First-principles data

When the reaction N-H* + AlMe2(OiPr) → N-AlMe(OiPr)* + CH4 (first ligand exchange) on AlN(101̄0) with NH₂ on every surface Al and H on every surface N, one per atom (0.93 nm² cell) is calculated with rev-vdW-DF2//r2SCAN+rVV10 (remark: not checked against measurements; other bonds change too), the reaction energy (from the separated reactants to the separated products) is -2.22 eV, the reaction energy (from the separated reactants to the adsorbed products, before desorption) is -2.41 eV and the desorption energy of the gaseous product is 0.19 eV. We ran rev-vdW-DF2 on the reaction Ru(EtCp)(dmpd)* + O* → Ru(CH3C(CH)CHC(CH2)CH3)(EtCp)* + OH* on Ru(10-15) (dmpd: 2,4-dimethylpentadienyl) (remark: this method puts whole depositions too far uphill) and found that its reaction energy (each species adsorbed separately) is -1.11 eV. When the reaction [C6H6N]* + MoCl5 → Cl* + [C6H6N]MoCl4 at a full inhibitor layer of aniline (bound by aniline + OH* → C6H6N* + H2O; 4.2 per nm²), less one molecule per cell, on Cu native-oxide surrogate, Cu₂O(100) with 5.6 bridging OH per square nanometer (1.43 nm² cell) is calculated with HSE06-D3(BJ)//r2SCAN+rVV10 (remark: not checked against measurements), the reaction energy (from the separated reactants to the separated products) is -0.42 eV. When CF₂O* → CF₂* + O* on Co(0001) is calculated with RPBE//rev-vdW-DF2 (remark: not checked against measurements), the reaction energy (each species adsorbed separately) is -0.23 eV. When C–O bond cleavage in chemisorbed CO, leaving C and O adatoms on Mo(321) is calculated with rev-vdW-DF2 (remark: not checked against measurements), the reaction energy (each species adsorbed separately) is -1.35 eV. We ran RPBE//rev-vdW-DF2 on the reaction Ir(Me-amd)* + O* → Ir(CH3NC(CH3)NCH2)* + OH* on Ir(111) (Me-amd: N,N'-dimethylacetamidinate) (remark: this method puts whole depositions too far uphill) and found that its reaction energy (each species adsorbed separately) is 0.46 eV. We ran RPBE//rev-vdW-DF2 on the reaction Al(C2H5)* → Al* + C2H5* on Al-terminated Al3Ti(110) (remark: this method puts whole depositions too far uphill) and found that its reaction energy (each species adsorbed separately) is 0.52 eV. When the decomposition of the HCl adsorbate to Cl and H adatoms on aluminum-terminated RuAl(100) is calculated with r2SCAN+rVV10//rev-vdW-DF2 (remark: not checked against measurements), the reaction energy (each species adsorbed separately) is -1.73 eV. When the reaction C2H2* → 2 CH* on Si-terminated IrSi(011) (axes b < a < c) is calculated with RPBE//rev-vdW-DF2 (remark: not checked against measurements), the reaction energy (each species adsorbed separately) is 1.53 eV. We ran RPBE//rev-vdW-DF2 on the loss of one Cl atom from adsorbed HfHCl to the Hf/N-terminated HfN(100) surface, leaving HfH* and Cl* (remark: this method puts whole depositions too far uphill; the program warned about an electronic state) and found that its reaction energy (each species adsorbed separately) is 0.76 eV. When the reaction cyclo[CCCHCHCHCH]* → CCHCHCHCHC* on Ru/Si-terminated CsCl-type RuSi(110) is calculated with rev-vdW-DF2 (remark: not checked against measurements), the reaction energy (each species adsorbed separately) is 0.52 eV. We ran rev-vdW-DF2 on the reaction SiClF2* → SiClF* + F* on Si-terminated hexagonal MoSi2(10-11) (remark: not checked against measurements) and found that its reaction energy (each species adsorbed separately) is -0.14 eV. When the reaction NH2* + MeSO3H → O3SMe* + NH3 (MeSO3H = methanesulfonic acid) on amorphous Si₃N₄ with 4.3×10¹⁴ cm⁻² NH₂ and 4.3×10¹⁴ cm⁻² NH (1.16 nm² cell) is calculated with optB88-vdW//r2SCAN+rVV10 (remark: not checked against measurements; its edge-sharing tetrahedra may be unusually reactive; one patch of a glass that a learned potential made; the slab has a lower form), the reaction energy (from the separated reactants to the adsorbed products) is -1.44 eV, the reaction energy (from the separated reactants to the separated products) is -1.06 eV and the desorption energy of the gaseous product is 0.38 eV. We ran rev-vdW-DF2 on the reaction CH3CCH3* → CH3CCH2* + H* on Si-terminated C54-TiSi2(111) (remark: not checked against measurements) and found that its reaction energy (each species adsorbed separately) is -0.27 eV. When the reaction O-H* + O-Hf(NEt2)3* → (O)2Hf(NEt2)2* + HNEt2 (later ligand exchange; following O-H* + Hf(NEt2)4 → O-Hf(NEt2)3* + HNEt2; the grafted Hf is bonded to two O of the surface) on hydroxylated m-HfO₂(1̄11) with 2.3 terminal and 2.3 bridging OH groups per nm² (1.31 nm² cell) is calculated with r2SCAN+rVV10 (remark: not checked against measurements), the reaction energy (to the separated products) is 1.22 eV, the reaction energy (to the separated products, at the best site found) is 0.60 eV, the reaction energy (to the adsorbed products, before desorption) is 0.28 eV and the desorption energy of the gaseous product is 0.94 eV. When CF₃C(O)₂CHC(O)CF(O)O* → CF₃C(O)₂CHC(O)CFO* + O* on Cu(111) is calculated with RPBE//rev-vdW-DF2 (remark: not checked against measurements), the reaction energy (each species adsorbed separately) is -0.89 eV. When the reaction [C4H9O3P]H* + HfCl4 → [C4H9O3P]HfCl3* + HCl at a full inhibitor layer of butylphosphonic acid (bound by BuPO3H2 + OH* → PC4H10O3* + H2O; 0.7 per nm²) on methylated amorphous SiO₂ with 2.8 × 10¹⁴ Si-CH₃/cm² and 1.4 × 10¹⁴ OH/cm² (SiOCH model) (1.45 nm² cell) is calculated with optB88-vdW//r2SCAN+rVV10 (remark: not checked against measurements; a chelated product may be lower; one patch of a glass that a learned potential made; the slab may have a lower form), the reaction energy (from the separated reactants to the separated products) is -0.41 eV. We ran ωB97M-V//r2SCAN+rVV10 on the etch step *OH + *OH → *O + H2O(g) (H2O forming from OH and a neighbouring OH; once the site has reacted with 2 HBr) on SrO termination of the clean tetragonal SrTiO₃(001) surface (1.21 nm² cell) (remark: not checked against measurements; the initial surface may have a lower form; the product is barely a minimum) and found that its reaction energy (to the adsorbed products, before desorption) is 0.42 eV. When TiF(ads) → Ti(ads) + F(ads) on mixed N/Ti-terminated TiN(100) is calculated with optB88-vdW//rev-vdW-DF2 (remark: this method puts whole depositions too far uphill), the reaction energy (each species adsorbed separately) is 1.02 eV. We ran RPBE//rev-vdW-DF2 on the reaction Al(CH3CH(CH2)CH3)2(N(CH3)2)* → Al(CH3CH(CH2)CH3)(N(CH3)2)* + CH3CH(CH2)CH3* on Al-terminated Al3Ta(110) (remark: this method puts whole depositions too far uphill) and found that its reaction energy (each species adsorbed separately) is -0.53 eV. We ran rev-vdW-DF2 on SiI₃OH* → SiI₃* + OH* on Si-terminated Mo₃Si(110) (remark: not checked against measurements) and found that its reaction energy (each species adsorbed separately) is 0.02 eV. We ran ωB97M-V//r2SCAN+rVV10 on the reaction Ru(chd)(CO)3 → Ru(chd)(CO)2* + CO (Ru(chd)(CO)3 = tricarbonyl(1,3-cyclohexadiene)ruthenium) on amorphous Ta₂O₅ with 4.7 OH/nm² (1.27 nm² cell) (remark: not checked against measurements; one patch of a glass that a learned potential made; the slab has a lower form) and found that its reaction energy (from the separated reactants to the adsorbed products) is -0.01 eV, its reaction energy (from the separated reactants to the separated products) is 0.15 eV and its desorption energy of the gaseous product is 0.16 eV. We ran optB88-vdW//rev-vdW-DF2 on CH₂NH₂(ads) → CH₂(ads) + NH₂(ads) on ε-TaN(101̄1) (N termination) (remark: not checked against measurements) and found that its reaction energy (each species adsorbed separately) is -1.39 eV. We ran rev-vdW-DF2 on Me-amd* + SiCl₃* formation from SiCl₃N(C(CH₃)(NCH₃))(CH₃)* on (111)-oriented, Si-terminated CoSi₂ (Me-amd: N,N'-dimethylacetamidinate) (remark: not checked against measurements; a lower, chelated state may have been missed) and found that its reaction energy (each species adsorbed separately) is -1.29 eV. When the reaction HfCl4 → HfCl3* + Cl* at a full inhibitor layer of diethyl disulfide (bound by Et2S2 → 2 C2H5S*; 2.7 per nm²), less one molecule per cell, on clean W(110) surface (1.48 nm² cell) is calculated with optB88-vdW//r2SCAN+rVV10 (remark: not checked against measurements; the inhibitors move aside, over an unknown barrier), the reaction energy (from the separated reactants to the adsorbed products) is -2.24 eV. We ran optB88-vdW//rev-vdW-DF2 on the loss of one Cl atom from adsorbed SiClCH₂CHCH₂ to the Co/Si-terminated CoSi(100) surface, leaving SiCH₂CHCH₂* and Cl* (remark: not checked against measurements) and found that its reaction energy (each species adsorbed separately) is 0.29 eV. We ran rev-vdW-DF2 on the reaction Al(iPr-amd)I* → AlI* + iPr-amd* on Al/Ni-terminated NiAl(110) (iPr-amd: N,N'-diisopropylacetamidinate) (remark: this method puts whole depositions too far uphill; a bond is so stretched that an adsorbate may be little more than its pieces) and found that its reaction energy (each species adsorbed separately) is 0.73 eV. We ran optB88-vdW//rev-vdW-DF2 on the reaction cyclo[CCHCHCHCHCHCHCH]* → CHCHCHCHCCHCHCH* on Al-terminated θ-CuAl2(001) (remark: not checked against measurements) and found that its reaction energy (each species adsorbed separately) is -0.24 eV. We ran r2SCAN+rVV10//rev-vdW-DF2 on splitting of chemisorbed SiF₂I₂ into adsorbed SiFI₂ and a fluorine adatom on Si-terminated NbSi₂(101̄2) (remark: not checked against measurements) and found that its reaction energy (each species adsorbed separately) is -0.79 eV. We ran r2SCAN+rVV10 on the etch step *AlCl + HCl(g) → *AlCl-Cl + H (on 1 Cl) (HCl splitting its H-Cl bond) on chlorinated α-Al₂O₃(0001) (terminal Cl: 5.1 nm⁻², bridging OH: 5.1 nm⁻²) (1.37 nm² cell) (remark: not checked against measurements; other bonds change too; the product isn't quite the equation's) and found that its reaction energy (from the separated reactants to the product) is -0.20 eV. We ran r2SCAN+rVV10//rev-vdW-DF2 on the reaction Al(CH3)2F* → Al(CH3)2* + F* on Rh(211) (remark: this method puts whole depositions too far uphill; the slab's lower magnetic state isn't used) and found that its reaction energy (each species adsorbed separately) is 0.62 eV. We ran r2SCAN+rVV10 on the reaction SiH2Cl* → SiH2* + Cl* (decomposition of an adsorbed fragment; the group's Cl moves to a surface Si atom that is three or more bonds from its site, and its Si atom bonds to a surface Si atom that is two bonds from its site) at the two atoms of one dimer (Si-SiH2Cl and Si-Cl) on otherwise clean Si(001)-2×1, with one Ge atom in the nearest like top site that isn't bonded to the site (2.36 nm² cell) (remark: not checked against measurements) and found that its reaction energy (to the product, at the best site found) is -0.94 eV.